| Compound | Symmetry | System | Theory | Remark | Atomic spin population (Voronoi partitioning) [electrons] |
|---|---|---|---|---|---|
| monoclinic HfO2 | P21/c | Al on Hf's site next to Lu on Hf's site, charge -1, spin 1/2, about C1 symmetry, nucleus: Lu with 7 O at 2.13 to 2.57 Å, part of the defect, 2.57 Å from the atom with the most spin | r2SCAN on HSE06 geometries | this charge is never the stable one | 0.011 |